First-principles data

r2SCAN+rVV10 predicts that Cs2AgSb (Cmcm) has an electron mass (along b) of 0.43 m_e, an electron mass (along c) of 0.43 m_e and an electron mass (along a) of 0.59 m_e. r2SCAN shifted to the HSE06 gap predicts that perovskite LuGaO3 (Pnma) has a refractive index at 589 nm (along a) of 2.03, a refractive index at 589 nm (along b) of 2.00 and a refractive index at 589 nm (along c) of 2.03. r2SCAN+rVV10 predicts that SrSn2GeBr8 (P2/m) has a hole mass (at 11° from c) of 0.52 m_e, a hole mass (along b) of 0.59 m_e and a hole mass (at 11° from the normal to the bc plane) of 0.71 m_e. r²SCAN predicts that Mg5PdZn2 (I4/mcm) has an absorption of a small sphere in water (400 to 700 nm) of 10 μm²/μm³ and an absorption of a small sphere in water (700 to 1350 nm) of 1.7 μm²/μm³. r²SCAN predicts that LaYIn (P63/mmc) has a mean Bader charge (La) of 0.80 e, a mean Bader charge (Y) of 1.29 e and a mean Bader charge (In) of -2.09 e. r²SCAN gives Li2CaP2O7 (R32) a theoretical least direct gap of 5.81 eV. r2SCAN+rVV10 gives Rb3Tl3AgCl8 (C2/m) an electron mass (along b) of 24 m_e. r²SCAN gives CrFe (Cmme) a permittivity at 633 nm (ε1) of -0.29 and a permittivity at 633 nm (ε2) of 33.